optB88-vdW//rev-vdW-DF2 predicts that Al(N(CH3)2)Cl2* → Al(N(CH3)2)Cl* + Cl* on the Al-terminated Al3Ta(110) surface (remark: this method puts whole depositions too far uphill) has a reaction energy relative to isolated adsorbed species, without coadsorbate interactions of 0.53 eV.

RPBE//rev-vdW-DF2 gives formation of cyclo[C(CH3)CH2CH2CH2CH]* and H* from cyclo[C(CH3)CH2CH2CH2CH2]* on the Ir(211) facet (remark: not checked against measurements) a reaction energy relative to isolated adsorbed species, without coadsorbate interactions of -0.92 eV.

HSE06-D3(BJ)//r²SCAN+rVV10 with a ωB97M-V cluster correction gives the etch step (*O)3Si(CH3) + HF(g) + H2O(g) → (*O)3SiF + CH4(g) + H2O(g) (HF replacing CH3, with H2O as the proton's relay) on a-SiO2 with 4.1 Si-CH3 groups/nm² (reaction site: Si, initial bonds to O: 1.61, 1.64 and 1.66 Å, to C: 1.84 Å, bond broken: 1.84 Å, cell area: 1.45 nm²) (remark: not checked against measurements; may include the release of crowding strain; one patch of a glass that a learned potential made; one site of one small amorphous model) an E(separated products) − E(separated reactants) of -1.61 eV, an energy change on forming the adsorbed products from the separated reactants of -2.10 eV and a total desorption energy of the two gaseous products of 0.49 eV.

optB88-vdW//rev-vdW-DF2 gives the splitting of surface-bound MoO(OH)Cl2 into surface-bound MoO2Cl2 and one hydrogen adatom on the (001) face of beta-Mo2N terminated by molybdenum and nitrogen (remark: this method puts whole depositions too far uphill) a reaction energy relative to isolated adsorbed species, without coadsorbate interactions of -0.58 eV.

rev-vdW-DF2//r²SCAN+rVV10 predicts that the reaction O-H* + Ru(PhEt)(Et-chd) → O-Ru(Et-chd)(PhEt·H)* (Ru(PhEt)(Et-chd) = (1-ethyl-1,4-cyclohexadiene)(ethylbenzene)ruthenium) on amorphous TiO2 with 4.1 OH per nm² (1.46 nm² cell) (remark: not checked against measurements; one patch of a glass that a learned potential made) has an adsorbed-product state energy with respect to the isolated reactants of -1.01 eV.

r²SCAN+rVV10 gives the reaction MoOF4 → MoF4* + O* at a full inhibitor layer of acetic acid (bound by AcOH → C2H3O2* + ½ H2; 7.4 per nm²) on clean W(110) surface (slab cell with a surface area of 1.48 nm²) (remark: not checked against measurements; the inhibitors move aside, over an unknown barrier) an adsorbed-product state energy with respect to the isolated reactants of -1.33 eV.

r²SCAN+rVV10//rev-vdW-DF2 gives decomposition of adsorbed CHOH to adsorbed CH and adsorbed OH on the Ru(10-15) surface (remark: not checked against measurements) a reaction energy relative to isolated adsorbed species, without coadsorbate interactions of -1.65 eV.

optB88-vdW//r²SCAN+rVV10 predicts that the reaction MoO2Cl2 → MoO2Cl2* (between the inhibitors) at a full inhibitor layer of butylamine (bound by BuNH2 → C4H10N* + ½ H2; 5.9 per nm²), less one molecule per cell, on clean Mo(110) surface (slab cell with a surface area of 1.54 nm²) (remark: not checked against measurements; the inhibitors move aside, over an unknown barrier) has an adsorbed-product state energy with respect to the isolated reactants of -3.52 eV.

optB88-vdW//rev-vdW-DF2 predicts that the reaction (CH3)2NNH2* → N(CH3)2* + NH2* on Rh(111) precovered with 6.0 N per nm² (1.01 nm² cell) (remark: not checked against measurements; the layer has a lower arrangement that the search missed) has a reaction energy relative to isolated adsorbed species, without coadsorbate interactions of -0.34 eV.

RPBE//r²SCAN+rVV10 gives the reaction Cl* + H* → HCl(g) (recombinative desorption) at neighbouring atoms of two dimers in one row (Si-Cl and Si-H) on hydrogen-covered Si(001)-(2×1) surface, apart from the reaction site, with one carbon atom in the nearest equivalent top-layer site that has no bond to the reaction site (lateral cell area of 2.36 nm²) (remark: not checked against measurements) an energy of reaction to the separated products of 2.74 eV, a reaction energy ΔE before by-product desorption, products adsorbed of 2.84 eV and an energy of desorption of the gaseous product of -0.10 eV.

RPBE//rev-vdW-DF2 predicts that the reaction CHNH2* → CHNH* + H* on Mo/Si-terminated tetragonal MoSi2(110) (remark: not checked against measurements) has a reaction energy relative to isolated adsorbed species, without coadsorbate interactions of -0.47 eV.

optB88-vdW//rev-vdW-DF2 predicts that the reaction NH2N* → NH2* + N* on N-terminated ε-TaN(10-11) (remark: not checked against measurements) has a reaction energy relative to isolated adsorbed species, without coadsorbate interactions of -2.29 eV.

HSE06-D3(BJ)//r²SCAN+rVV10 predicts that the reaction [CHO2]* + Ru(EtCp)2 → EtCp* + [CHO2]Ru(EtCp) (Ru(EtCp)2 = bis(ethylcyclopentadienyl)ruthenium) at a full inhibitor layer of HCOOH (bound by HCOOH + NH2* → CHO2* + NH3; 4.3 per nm²), less one molecule per cell, on amorphous Si3N4 with 4.3 NH2 and 4.3 NH per nm² (1.16 nm² cell) (remark: not checked against measurements; its edge-sharing tetrahedra may be unusually reactive; one patch of a glass that a learned potential made; the slab has a lower form) has an adsorbed-product state energy with respect to the isolated reactants of 2.28 eV and a ΔE, separated reactants → separated products of 2.64 eV.

optB88-vdW//rev-vdW-DF2 predicts that the reaction Al(CH3)Cl* → Al(CH3)* + Cl* on Al/Co-terminated CoAl(110) (remark: this method puts whole depositions too far uphill) has a reaction energy relative to isolated adsorbed species, without coadsorbate interactions of -0.24 eV.

rev-vdW-DF2//r²SCAN+rVV10 gives the reaction [C4H9O3P]H* + MoCl5 → [C4H9O3P]MoCl4* + HCl at a full inhibitor layer of butylphosphonic acid (bound by BuPO3H2 + OH* → PC4H10O3* + H2O; 1.4 per nm²) on native oxide of tungsten, modeled as amorphous WO3 with 4.1 OH per nm² (slab cell with a surface area of 1.46 nm²) (remark: not checked against measurements; a chelated product may be lower; one patch of a glass that a learned potential made) a ΔE, separated reactants → separated products of 0.47 eV.

RPBE//rev-vdW-DF2 gives the CoCl2* + SiI3* → CoCl* + SiClI3* step on the (100) surface of CoSi with mixed Co/Si termination (remark: this method puts whole depositions too far uphill; an adsorbate has partly split) a reaction energy relative to isolated adsorbed species, without coadsorbate interactions of 0.61 eV.